DFT results

Q: What does r²SCAN+rVV10 give for H2S on unpassivated Ge(111) (2×2) with adatoms and rest atoms (coverage 0.60 per nm², intact) (remark: at best metastable, as a reacted form is lower in r2SCAN+rVV10)?
A: The closest nonbonded contact between adsorbate S and surface Ge is 3.71 Å and the largest Δd(S-H) on adsorption is 0.003 Å.